First-principles data

We ran r2SCAN meta-GGA on the (101) surface of Nd4Si2O7Te2Se (I41/amd) and found that its surface energy σ is 0.63 J/m2. When the (011) surface plane of Ir2GeSb (P21/m) is calculated with r2SCAN meta-GGA, the surface energy σ is 1.23 J/m2. We ran r2SCAN meta-GGA on the (123) surface plane of Au5Ca6 (Immm) and found that its surface energy σ is 0.68 J/m2. When the (0001) surface of YHfB4 (P6/mmm) is calculated with r2SCAN meta-GGA, the surface energy σ is 2.81 J/m2.